compound; case; method; remark; result
SiN(C(CH3)(NCH3))(CH3) adsorbate on the Ni/Si-terminated NiSi (010) facet (Miller indices for b < a < c); -; r²SCAN+rVV10//rev-vdW-DF2; the same calculation in rev-vdW-DF2 missed its lab check; ΔE_f [CH4(g)/NH3(g)/SiH4(g)/H2(g) reference] 2.48 eV
a-In–Ga–Zn–O with cation ratio In:Ga:Zn = 1:2:1; "In atom (neighbours O at 2.14, 2.15, 2.19 and 2.25 Å; H at 1.76 Å; nearest metal Ga at 3.22 Å; 1.76 Å from the defect) at an O vacancy holding one H (charge -1; as H on metal; the missing O was bonded to 1 In, 1 Ga and 1 Zn; nearest metals Zn at 1.7 Å, Ga at 1.9 Å, In at 2.6 Å, Ga at 3.0 Å and Ga at 3.4 Å)"; r²SCAN; "not checked against measurements; a learned potential made the glass; it may ionize in a larger cell; metals trap two of the electrons, and in HSE06 such forms are almost never as stable as charge +1; without the cell's charged background, about 0.2 eV higher per unit of positive charge; with the core hole its sign may differ"; "initial-state In 1s binding energy relative to the average for indium in the defect-free film 0.15 eV; initial-state indium 1s core-electron binding energy minus that of the same atom without the defect -0.50 eV"
OH-covered monoclinic HfO2(-111) (2.3 terminal OH nm⁻², 2.3 bridging OH nm⁻²); "band of the skeletal bend at N bonded to two C, Hf and Si (mixed with the skeletal bend at Si bonded to two C, N and O; Hf-O stretch of O bonded to Hf and Si; one mode per cell) at the reacting site after the step O-H* + SiMe2(NMe2)2 → O-SiMe2(NMe2)* + HNMe2, slab model with a cell area of 1.3 nm²"; r²SCAN+rVV10; "such values missed their lab check in r2SCAN+rVV10; the product may have lower forms"; "harmonic vibrational frequency 470 cm-1; ν̃_harm with H replaced by ²H 405 cm-1"
F-doped Σ7 (321)[-111] symmetric tilt grain boundary in fcc Cu; most energetically favourable interstice, solute density of one atom per 0.96 nm²; r²SCAN; this method missed its lab check; energy change on moving the solute from a substitutional site in bulk Cu to the segregation site -0.80 eV
GaAs; W_Ga defect, charge 0, spin 1/2, about D2d symmetry, nucleus: Ga with 4 As at 2.45 to 2.46 Å, 8.02 Å from the atom with the most spin, mean of 4 alike; PBEsol on HSE06 geometries; the ground state is unsure; N↑ − N↓ in the atom's Voronoi cell 0.003 electrons
interstitial H near the interface of amorphous Al2O3 on ZnO(11-20); 4.2 Å into the amorphous Al2O3 from interface 2, bonded to 1 O at charge +1, bonded to 1 Al at charge -1, Fermi level at the VBM of ZnO, against H2 molecules; HISS; "one site in one model; includes a wider rearrangement of the stack; not checked against measurements"; formation energy, charge state -1 4.36 eV
(La, Na) co-doped BaTiO3 perovskite (1 La and 1 Na on Ba sites per 8 f.u.); lowest-energy arrangement identified, zero stress, space group Cm (No. 8); r²SCAN+rVV10; not checked against measurements; "ECoN(Na) 10.6; maximum Na displacement from the ideal position 0.27 Å; avg. bond distance for La 2.711 Å; shortest La–X bond (X = any bonded atom) 2.563 Å; ECoN(La) 11.5; maximum La displacement from the ideal position 0.15 Å"
a-In–Ga–Zn–O with cation ratio In:Ga:Zn = 5:1:6; "In atom (bonded to 6 O; 3.55 Å from the defect) at an O vacancy with one H 2.4 Å away (charge -1; as H on metal; the missing O was bonded to 1 In and 2 Zn; the metals nearest to the vacant site are Zn at 1.5 Å, Zn at 1.6 Å, In at 2.4 Å, Zn at 2.8 Å and Zn at 2.9 Å)"; LAK on r²SCAN geometries; "such values missed their lab check, which had only other elements; a learned potential made the glass; it may ionize in a larger cell; metals trap two of the electrons, and in HSE06 such forms are almost never as stable as charge +1"; C_Q (e²qQ/h) of ¹¹⁵In -124 MHz
gaseous SiH2I2; name: diiodosilane; G0W0@ωB97X-D3(BJ)//ωB97X-D3(BJ); not checked against measurements; "ionization energy of occupied level 8, counted from the highest, degenerate levels grouped 21.2 eV; ionization energy of occupied level 9, counted from the highest, degenerate levels grouped 22.2 eV"
pristine Ru(0001); C atom (bonded to 3 H and Hf, and to 3 Ru of the surface) of intact adsorbed HfCp2Me2, surface concentration Γ = 0.99 nm⁻²; r²SCAN ΔSCF on r²SCAN+rVV10 geometries; "not checked against measurements; partly dissociated, with a bond stretched by over 18%"; "core-level C 1s binding-energy shift (relative to C bonded to 3 H and Hf in gaseous HfCp2Me2, after adding the adsorbate-free surface's work function) 1.50 eV; initial-state part of the C 1s shift (relative to C bonded to 3 H and Hf in gaseous HfCp2Me2, after adding the adsorbate-free surface's work function) 4.38 eV; final-state (screening) part of the C 1s shift (relative to C bonded to 3 H and Hf in gaseous HfCp2Me2, after adding the adsorbate-free surface's work function) -2.88 eV"
the reaction H2* → 2 H* on Ni-terminated δ-Ni2Si(100) (axes b < a < c) precovered with 11.5 H per nm²; 1.05 nm² cell; optB88-vdW//rev-vdW-DF2; not checked against measurements; reaction energy relative to isolated adsorbed species, without coadsorbate interactions 0.49 eV
BaTiO3-based perovskite alloy with 4 Sr on the Ba sublattice and 4 Zr on the Ti sublattice per 8 formula units; one SQS supercell relaxed to zero stress, P1 symmetry, pseudocubic a ≤ b ≤ c; PBEsol on r²SCAN+rVV10 geometries; not checked against measurements; "mean Ba Born charge Z* parallel to a 2.69 e; ⟨Z*_bb⟩ of Ba 2.73 e; average Born effective charge of Ba along the c axis 2.77 e; mean Sr Born charge Z* parallel to a 2.56 e; ⟨Z*_bb⟩ of Sr 2.62 e; average Born effective charge of Sr along the c axis 2.56 e"
H transfer from adsorbed SiH3Br to the Mo/Si-terminated tetragonal MoSi2(110) surface to give SiH2Br* and H*; -; rev-vdW-DF2; not checked against measurements; reaction energy relative to isolated adsorbed species, without coadsorbate interactions 0.11 eV
gas-phase Cu(Me-amd) + O -> Cu(CH3NC(CH3)NCH2) + OH; Me-amd: N,N'-dimethylacetamidinate; ωB97X-D3(BJ); -; "change in entropy from reactants to products at 298 K and 1 bar 12.8 J/(mol K); ZPE contribution to the enthalpy of reaction -9.6 kJ mol⁻¹"
bond-breaking step N2H4* → NH2NH* + hydrogen adatom on iridium (111) with a preadsorbed CO density of 7.8 nm⁻²; periodic surface cell of 1.03 square nanometres; rev-vdW-DF2; the layer rearranges into a higher form than its reference, and a lower one may exist; "length of the breaking N-H bond in the transition state 1.52 Å; absolute value of the transition-state imaginary frequency, frozen slab 914 cm-1; q_Bader(ads) at the TS 0.07 e; ZPE(TS) − ZPE(reactant state) -0.21 eV"
amorphous In-Ga oxide (In:Ga = 1:5); "Ga atom (bonded to 4 O; 3.68 Å from the defect) at an O vacancy (charge 0; the missing O was bonded to 3 Ga; nearest metals Ga at 1.5 Å, Ga at 1.5 Å, Ga at 3.4 Å, Ga at 3.7 Å and Ga at 3.7 Å)"; HSE06 on r²SCAN geometries; "such values missed their lab check; a learned potential made the glass; includes a lasting rearrangement of the glass"; ⁷¹Ga QCC (C_Q) 31.8 MHz